DFT results

When ZrCl4 adsorbed on a full inhibitor layer of aniline (bound by aniline → C6H6N* + ½ H2; 4.5 per nm²), less one molecule per cell, on clean TiN(100) surface (A = 1.78 nm² per cell) is calculated with transition-state theory on rev-vdW-DF2//r²SCAN+rVV10 (remark: not checked against measurements; its electronic state is in doubt; with estimated vibrations), the Arrhenius activation energy of molecular desorption (250 °C) is 1.17 eV, the log10 of the rate constant of molecular desorption in s⁻¹ (150 °C) is 4.3, the log10 of the rate constant of molecular desorption in s⁻¹ (250 °C) is 7.0 and the log10 of the rate constant of molecular desorption in s⁻¹ (350 °C) is 8.8. We ran transition-state theory on r²SCAN+rVV10 on tris(acetylacetonato)iridium adsorbed on clean (0001) facet of Ru (A = 1.57 nm² per cell) (remark: crowded by its periodic images; the adsorbed molecule has a nearly broken bond) and found that its Arrhenius activation energy of molecular desorption (250 °C) is 4.65 eV, its log10 of the prefactor of molecular desorption in s⁻¹ (250 °C) is 22.9, its log10 of the rate constant of molecular desorption in s⁻¹ (150 °C) is -32.6, its log10 of the rate constant of molecular desorption in s⁻¹ (250 °C) is -21.9, its log10 of the rate constant of molecular desorption in s⁻¹ (350 °C) is -14.8 and its log10 of the rate constant of molecular desorption in s⁻¹ (450 °C) is -9.6. When (1-ethyl-1,4-cyclohexadiene)(ethylbenzene)ruthenium adsorbed on a full inhibitor layer of pyridine (bound by pyridine → C5H4N* + ½ H2; 4.7 per nm²), less one molecule per cell, on bare Cu(111) (1.48 nm² cell) is calculated with transition-state theory on optB88-vdW//r²SCAN+rVV10 (remark: not checked against measurements; with estimated vibrations), the Arrhenius activation energy of molecular desorption (250 °C) is 1.04 eV, the log10 of the rate constant of molecular desorption in s⁻¹ (150 °C) is 6.6, the log10 of the rate constant of molecular desorption in s⁻¹ (250 °C) is 9.0 and the log10 of the rate constant of molecular desorption in s⁻¹ (350 °C) is 10.6. When MoCl5 adsorbed on a full inhibitor layer of acetylacetone (enol) (bound by Hacac + OH* → C5H7O2* + H2O; 3.3 per nm²) on amorphous HfO2 surface bearing 6.7 OH groups per nm² (A = 1.19 nm² per cell) is calculated with transition-state theory on rev-vdW-DF2//r²SCAN+rVV10 (remark: not checked against measurements; an electron may have moved between the precursor and the surface; one patch of a glass that a learned potential made; the adsorbed precursor is ionized, so this holds only at about one per cell; with estimated vibrations), the Arrhenius activation energy of molecular desorption (400 °C) is 0.69 eV, the log10 of the rate constant of molecular desorption in s⁻¹ (250 °C) is 9.7, the log10 of the rate constant of molecular desorption in s⁻¹ (400 °C) is 11.2 and the log10 of the rate constant of molecular desorption in s⁻¹ (550 °C) is 12.1.